First-principles data

According to r2SCAN+SOC + a Boltzmann size-effect model, hexagonal Laves phase ReBe₂ (single-crystalline, specularity parameter p = 0, average over crystal orientations) (remark: not checked against measurements; its bulk resistivity comes from a calculation that missed its lab check) has a thin-film resistivity at 295 K (5 nm thick) of 27.3 μΩ cm, a thin-film resistivity at 295 K (10 nm thick) of 22.1 μΩ cm, a thin-film resistivity at 295 K (20 nm thick) of 19.5 μΩ cm and a thin-film resistivity at 295 K (50 nm thick) of 18.0 μΩ cm.
At the r2SCAN + a Boltzmann size-effect model level, C49 HfSi2 [Cmcm] (averaged over orientations, single crystal with fully diffuse surfaces) (remark: not checked against measurements; its bulk resistivity comes from a calculation that missed its lab check) shows a thin-film resistivity at 295 K (5 nm thick) of 46.3 μΩ cm, a thin-film resistivity at 295 K (10 nm thick) of 34.0 μΩ cm, a thin-film resistivity at 295 K (20 nm thick) of 27.3 μΩ cm and a thin-film resistivity at 295 K (50 nm thick) of 23.1 μΩ cm.
At the r2SCAN + a Boltzmann size-effect model level, Zr₂Al [I4/mcm] (single-crystalline, specularity parameter p = 0, average over crystal orientations) (remark: not checked against measurements; its bulk resistivity comes from a calculation that missed its lab check) shows a thin-film resistivity at 295 K (5 nm thick) of 58.9 μΩ cm, a thin-film resistivity at 295 K (10 nm thick) of 51.8 μΩ cm, a thin-film resistivity at 295 K (20 nm thick) of 48.4 μΩ cm and a thin-film resistivity at 295 K (50 nm thick) of 46.6 μΩ cm.
At the r2SCAN + a Boltzmann size-effect model level, Mn5Si3-type Ti₅Si₃ ((0001) single crystal, transport along [11-20], fully diffuse surface scattering (p = 0)) (remark: not checked against measurements; its bulk resistivity comes from a calculation that missed its lab check) shows a thin-film resistivity at 295 K (5 nm thick) of 86.0 μΩ cm, a thin-film resistivity at 295 K (10 nm thick) of 72.9 μΩ cm and a thin-film resistivity at 295 K (20 nm thick) of 66.4 μΩ cm.